Pd3Zn2Al2 in R-3m, #166 by DFT (r2SCAN) => width of the hyperbolic region 0.00 eV, average imaginary part of the interband relative permittivity (800–2500 nm) 29
Nb12Au3Al in Pmmm, #47 by DFT (r2SCAN) => width of the hyperbolic region 0.00 eV, average imaginary part of the interband relative permittivity (800–2500 nm) 68
Ca2Ni4Ge3Si in P-4m2, #115 by DFT (r2SCAN) => width of the hyperbolic region 0.00 eV, average imaginary part of the interband relative permittivity (800–2500 nm) 38
UFeGa in P-62m, #189 by DFT (r2SCAN) => width of the hyperbolic region 0.00 eV, average imaginary part of the interband relative permittivity (800–2500 nm) 47
Zr4AuC2Sb in P-6m2, #187 by DFT (r2SCAN) => width of the hyperbolic region 0.00 eV, average imaginary part of the interband relative permittivity (800–2500 nm) 42
Pt8SiB2 in C2/m, #12 by DFT (r2SCAN) => width of the hyperbolic region 0.00 eV, average imaginary part of the interband relative permittivity (800–2500 nm) 45
Mg2Rh5GaP2 in P4/mbm, #127 by DFT (r2SCAN) => width of the hyperbolic region 0.00 eV, average imaginary part of the interband relative permittivity (800–2500 nm) 33
HfZrTiAg in P4mm, #99 by DFT (r2SCAN) => width of the hyperbolic region 0.00 eV, average imaginary part of the interband relative permittivity (800–2500 nm) 43
Ca2Cu3AgSn4 in P-4m2, #115 by DFT (r2SCAN) => width of the hyperbolic region 0.00 eV, average imaginary part of the interband relative permittivity (800–2500 nm) 27
ZrCuZn in P6_3/mmc, #194 by DFT (r2SCAN) => width of the hyperbolic region 0.00 eV, average imaginary part of the interband relative permittivity (800–2500 nm) 36
Y2MgIn9 in P4/mmm, #123 by DFT (r2SCAN) => width of the hyperbolic region 0.00 eV, average imaginary part of the interband relative permittivity (800–2500 nm) 63
CuAuZn4 in C2/m, #12 by DFT (r2SCAN) => width of the hyperbolic region 0.00 eV, average imaginary part of the interband relative permittivity (800–2500 nm) 34
Sr2Zn6Si3 in P-62m, #189 by DFT (r2SCAN) => width of the hyperbolic region 0.08 eV, average imaginary part of the interband relative permittivity (800–2500 nm) 14
WNi12Ge3 in P4/mmm, #123 by DFT (r2SCAN) => width of the hyperbolic region 0.00 eV, average imaginary part of the interband relative permittivity (800–2500 nm) 51
Fe2Ni9Ga in P4/mmm, #123 by DFT (r2SCAN) => width of the hyperbolic region 0.00 eV, average imaginary part of the interband relative permittivity (800–2500 nm) 46
YRuCuSi2 in I-4m2, #119 by DFT (r2SCAN) => width of the hyperbolic region 0.00 eV, average imaginary part of the interband relative permittivity (800–2500 nm) 43